Simulation summary

clean TiN(100), TiBr4 adsorbed on a full inhibitor layer of aniline (bound by aniline → C6H6N* + ½ H2; 4.5 per nm²), less one molecule per cell,, supercell area of 1.78 nm² by transition-state theory on r2SCAN+rVV10 (remark: not checked against measurements; with estimated vibrations) => Arrhenius activation energy of molecular desorption at 400 °C 0.52 eV, log₁₀ of the Arrhenius prefactor for desorption of the intact molecule, in s⁻¹, at 400 °C 16.8, 250 °C rate constant for desorption as the intact molecule, as log10(k/s⁻¹) 11.8, 400 °C rate constant for desorption as the intact molecule, as log10(k/s⁻¹) 12.9
bare (110) face of tungsten, tetrakis(dimethylamido)hafnium adsorbed on a full inhibitor layer of CF3C2H4SH (bound by CF3C2H4SH → C3H4SF3* + ½ H2; 6.1 per nm²), supercell area of 1.48 nm² by optB88-vdW//r2SCAN+rVV10 (remark: not checked against measurements) => molecular adsorption energy (negative if bound) -0.83 eV